Formula  Case  Functional  Remark  Passivation reaction energy (negative if exothermic) exchanging atoms with H2 molecules (Fermi level at mid-gap of 4H-SiC) [eV]
B on Si's site with added H near the interface of nitrided SiO2 on the polar faces of 4H-SiC  4H-SiC (0001) Si-face/SiO₂ after nitridation, interface 1, 3.7 Å into the 4H-SiC  HISS  one site in one model; not checked against measurements  -1.21